| crystal | case | functional | remark | result |
|---|---|---|---|---|
| electron-impact dissociative attachment of NF2Cl gas forming NF2 and Cl⁻ | - | r2SCAN-D4//ωB97X-D3(BJ) | not checked against measurements | thermochemical threshold at 0 K -2.13 eV |
| bare α-Al2O3(0001) | ligand transfer O* + BBr3 → O-BBr2* + Br*, which hands Br to a top Al atom (originally bonded to 3 O), 1.37 nm² cell | r2SCAN+rVV10 | - | ZPE correction to the activation energy from the adsorbed state -0.01 eV; ZPE correction to the transition-state energy (vs. separated reactants) -0.02 eV; ΔZPE of adsorption before reaction 0.01 eV; zero-point correction to ΔEr, infinitely separated reactants to product 0.02 eV |